Q: What does HSE06 with spin–orbit coupling give for electrons in Cs2HgPdCl6 [I4/mmm]?
A: The S at carrier concentration 1e+18 cm⁻³ and T = 300 K is -559 uV/K, the S at carrier concentration 1e+19 cm⁻³ and T = 300 K is -362 uV/K, the S at carrier concentration 1e+20 cm⁻³ and T = 300 K is -175 uV/K and the S at carrier concentration 1e+21 cm⁻³ and T = 300 K is -52 uV/K.

Q: What does HSE06 with spin–orbit coupling give for holes in ZnHfN2 [I41/amd]?
A: The S at carrier concentration 1e+18 cm⁻³ and T = 300 K is 555 uV/K, the S at carrier concentration 1e+19 cm⁻³ and T = 300 K is 358 uV/K, the S at carrier concentration 1e+20 cm⁻³ and T = 300 K is 174 uV/K and the S at carrier concentration 1e+21 cm⁻³ and T = 300 K is 49 uV/K.

Task: estimate the HSE06 with spin–orbit coupling result for electrons in TlH2PO4 [P21/c].
Answer: S at carrier concentration 1e+18 cm⁻³ and T = 300 K -584 uV/K, S at carrier concentration 1e+19 cm⁻³ and T = 300 K -385 uV/K, S at carrier concentration 1e+20 cm⁻³ and T = 300 K -189 uV/K and S at carrier concentration 1e+21 cm⁻³ and T = 300 K -37 uV/K

Task: estimate the r2SCAN with spin–orbit coupling result for electrons in Ba2SrBN3 [P4/mmm] (remark: The undoped crystal's own electrons and holes change the coefficient by 10 μV/K or more up to 10¹⁸ per cm³ at 900 K, and the second set's often at heavier doping and lower temperature too. Those values hang on the gap, and on giving electrons and holes the same relaxation time. r2SCAN usually makes a gap too narrow. HSE06 gives these bands a gap of 1.80 eV).
Answer: S at carrier concentration 1e+18 cm⁻³ and T = 300 K -412 uV/K, S at carrier concentration 1e+19 cm⁻³ and T = 300 K -220 uV/K, S at carrier concentration 1e+20 cm⁻³ and T = 300 K -73 uV/K and S at carrier concentration 1e+21 cm⁻³ and T = 300 K -46 uV/K

Q: What does HSE06 with spin–orbit coupling give for holes in zinc indium arsenide (Zn<sub>4</sub>InAs<sub>3</sub>) [No. 166]?
A: The S at carrier concentration 1e+18 cm⁻³ and T = 300 K is -6 uV/K, the S at carrier concentration 1e+19 cm⁻³ and T = 300 K is -6 uV/K, the S at carrier concentration 1e+20 cm⁻³ and T = 300 K is -5 uV/K and the S at carrier concentration 1e+21 cm⁻³ and T = 300 K is 4 uV/K.

Q: What does r2SCAN with spin–orbit coupling give for electrons in La(H2PO2)3 [P-1] (remark: The electrons are so heavy that they may hop rather than move in bands, which the calculation assumes)?
A: The S at carrier concentration 1e+18 cm⁻³ and T = 300 K is -845 uV/K, the S at carrier concentration 1e+19 cm⁻³ and T = 300 K is -646 uV/K, the S at carrier concentration 1e+20 cm⁻³ and T = 300 K is -448 uV/K and the S at carrier concentration 1e+21 cm⁻³ and T = 300 K is -246 uV/K.

Task: estimate the hybrid DFT (HSE06) result for electrons in holmium arsenate [No. 141].
Answer: S at carrier concentration 1e+18 cm⁻³ and T = 300 K -388 uV/K, S at carrier concentration 1e+19 cm⁻³ and T = 300 K -199 uV/K and S at carrier concentration 1e+20 cm⁻³ and T = 300 K -62 uV/K

Q: What does HSE06 with spin–orbit coupling give for electrons in CsAlMo2O8 [P-3m1]?
A: The S at carrier concentration 1e+18 cm⁻³ and T = 300 K is -743 uV/K, the S at carrier concentration 1e+19 cm⁻³ and T = 300 K is -544 uV/K, the S at carrier concentration 1e+20 cm⁻³ and T = 300 K is -349 uV/K and the S at carrier concentration 1e+21 cm⁻³ and T = 300 K is -166 uV/K.

Task: estimate the r2SCAN with spin–orbit coupling result for holes in zinc aluminum oxide (ZnAl<sub>4</sub>O<sub>7</sub>) [No. 15] (remark: The holes are so heavy that they may hop rather than move in bands, which the calculation assumes).
Answer: S at carrier concentration 1e+18 cm⁻³ and T = 300 K 791 uV/K, S at carrier concentration 1e+19 cm⁻³ and T = 300 K 593 uV/K, S at carrier concentration 1e+20 cm⁻³ and T = 300 K 395 uV/K and S at carrier concentration 1e+21 cm⁻³ and T = 300 K 200 uV/K

Q: What does r2SCAN with spin–orbit coupling give for electrons in thallium copper selenide (TlCu<sub>3</sub>Se<sub>2</sub>) [No. 12] (remark: The undoped crystal's own electrons and holes change the coefficient by 10 μV/K or more up to 10¹⁸ per cm³ at 300 K, up to 10²⁰ at 600 K and up to 10²⁰ at 900 K, and the second set's often at heavier doping and lower temperature too. Those values hang on the gap, and on giving electrons and holes the same relaxation time. r2SCAN usually makes a gap too narrow. HSE06 gives these bands a gap of 0.62 eV)?
A: The S at carrier concentration 1e+18 cm⁻³ and T = 300 K is -203 uV/K, the S at carrier concentration 1e+19 cm⁻³ and T = 300 K is -252 uV/K, the S at carrier concentration 1e+20 cm⁻³ and T = 300 K is -118 uV/K and the S at carrier concentration 1e+21 cm⁻³ and T = 300 K is -38 uV/K.

Q: What does r2SCAN with spin–orbit coupling give for electrons in potassium dodecahydrododecaborate [No. 202]?
A: The S at carrier concentration 1e+18 cm⁻³ and T = 300 K is -420 uV/K, the S at carrier concentration 1e+19 cm⁻³ and T = 300 K is -228 uV/K and the S at carrier concentration 1e+20 cm⁻³ and T = 300 K is -77 uV/K.

Q: What does r2SCAN with spin–orbit coupling give for electrons in copper magnesium tin telluride (Cu<sub>2</sub>MgSnTe<sub>4</sub>) [No. 121] (remark: The undoped crystal's own electrons and holes change the coefficient by 10 μV/K or more up to 10¹⁹ per cm³ at 600 K and up to 10²⁰ at 900 K, and the second set's often at heavier doping and lower temperature too. Those values hang on the gap, and on giving electrons and holes the same relaxation time. r2SCAN usually makes a gap too narrow. HSE06 gives these bands a gap of 0.75 eV)?
A: The S at carrier concentration 1e+18 cm⁻³ and T = 300 K is -387 uV/K, the S at carrier concentration 1e+19 cm⁻³ and T = 300 K is -207 uV/K, the S at carrier concentration 1e+20 cm⁻³ and T = 300 K is -74 uV/K and the S at carrier concentration 1e+21 cm⁻³ and T = 300 K is -36 uV/K.